DFT results

| formula | symmetry | system | method | remark | result | measured |
|---|---|---|---|---|---|---|
| LaIr$_2$SnSb(100) slab | P4/nmm | slab thickness = 4.4 Å | HSE06 | doubtful: it includes the strain energy of another functional's geometry | E$_{surf}$ 0.96 J m-2 | - |
| Ru$_2$BiO$_6$ | P$\bar{3}$1m | $\mathrm{V_{Ru}}^{×}$ defect, 27-atom simulation cell | HSE06 | - | electronic density of states near the Fermi level (within about 0.4 eV) 0.342 states/eV per atom | - |
| In2GaP2As | Cm | (010) surface, 10.2 Å film | HSE06 | - | IP 5.49 eV | - |
| Pd$_9$AgBi$_2$ | P4/mmm | $\mathrm{Pd_{Bi}}^{×}$ defect, 24-atom simulation cell | HSE06 | - | electronic density of states near the Fermi level (within about 0.4 eV) 0.600 states/eV per atom | - |
| Co2SiGe | Cm | - | r2SCAN+rVV10 | doubtful: it includes the strain energy of another functional's geometry | CoGe–CoSi mixing energy (C2/m endmembers as reference) 20.02 meV per atom | - |
| La2Ir4ZnGe3 | P-4m2 | neutral H interstitial, 30-atom cell | HSE06 | - | electronic density of states near the Fermi level (within about 0.4 eV) 0.416 states/eV per atom | - |
| NbTeBr3 | P2/c | As substituting for Te, 1 in 8 | HSE06+D3(BJ) | - | substitution energy 0.86 eV | - |
| LaPtI | - | sheet | r2SCAN | - | IP 5.33 eV | - |
| AgPt$_3$Au$_4$Al$_8$ | P1 | - | PET-OMat-S (machine-learned potential) | - | ΔE$_f$ -0.57 eV per atom | - |
| BaSrPd$_2$Zn$_2$ | P$\bar{3}$m1 | $\mathrm{Sr_{Ba}}^{×}$ defect, 24-atom simulation cell | r2SCAN | - | electronic density of states near the Fermi level (within about 0.4 eV) 0.400 states/eV per atom | - |
| Si$_8$C$_7$Ge | Pmm2 | $\mathrm{V_{C}}^{×}$ defect (site 3 of 5), 32-atom simulation cell | r2SCAN+D3(BJ) | - | electronic density of states near the Fermi level (within about 0.4 eV) 0.089 states/eV per atom | - |
| V$_2$CoNi$_2$Si$_4$(11$\bar{2}$0) slab | P3m1 | slab thickness = 7.5 Å | r2SCAN | - | E$_{surf}$ 1.72 J m-2 | - |
| AgS$_2$ | Cc | $\mathrm{Te_{S}}$ defect (site 4 of 4), 1/24 substitution | SCAN0 | - | computed maximum gap around the Fermi energy 2.802 eV; computed occupied-unoccupied gap 2.802 eV | - |
| BaTi$_2$AlO$_6$ | Cm | $\mathrm{V_{Ti}}^{×}$ defect (5-fold site), 30-atom simulation cell | TASK | - | net magnetic moment of the simulation cell (spin only) 1 μ_B; largest atomic spin magnetic moment 0.360 μ_B | - |
| SeS2 | P1 | In substituting for Se (site 1 of 2), 1 in 12 | r2SCAN+D3(BJ) | - | largest atomic spin magnetic moment 0.158 μ_B | - |
| As$_2$Se$_3$ | C2/m | isolated sheet, 2-layer-thick film | HSE06@PBE | - | computed bandgap energy 1.16 eV | bulk As2Se3 (amorphous): optical gap 1.73 eV (300 K, bulk glass) |
| Sr$_2$MgIn$_7$ | P$\bar{4}$m2 | - | HSE06 | - | electronic density of states near the Fermi level (within about 0.4 eV) 0.247 states/eV per atom | - |
| Cd$_8$Zn$_8$SeO$_{15}$ | R3m | - | vdW-DF-cx | - | computed occupied-unoccupied gap 0.000 eV | - |
| La$_2$Pd$_2$Sn(100) slab | P4/mbm | slab thickness = 3.9 Å | HSE06 | doubtful: it includes the strain energy of another functional's geometry | E$_{surf}$ 1.13 J m-2 | - |
| Ba$_3$IrC$_3$N$_3$ | P6$_3$/m | - | DD-r2SCANH | - | computed maximum gap around the Fermi energy 1.509 eV; computed occupied-unoccupied gap 1.509 eV | - |
| inverse Heusler Fe$_2$CoGe(110) slab | - | slab thickness = 6.0 Å | r2SCAN+rVV10 | - | E$_{surf}$ 2.17 J m-2 | - |
| YAlSi(110) slab | I4$_1$md | slab thickness = 7.2 Å | HSEsol | - | computed bandgap energy 0.00 eV | - |
| CsK$_2$I$_2$Br | Cmmm | - | r2SCAN | - | Voigt–Reuss–Hill shear modulus 5.38 GPa; E$_{Hill}$ 13.95 GPa; CsK$_2$Br$_3$–CsK$_2$I$_3$ mixing energy (I4/mmm endmembers as reference) 20.63 meV per atom; ν$_H$ 0.296; longitudinal sound velocity v$_l$ (polycrystalline) 2.429 km/s; polycrystalline transverse sound velocity 1.307 km/s | - |
| SrMg$_4$(100) slab | I4/m | slab thickness = 10.8 Å | HISS | doubtful: it includes the strain energy of another functional's geometry | E$_{surf}$ 0.50 J m-2 | - |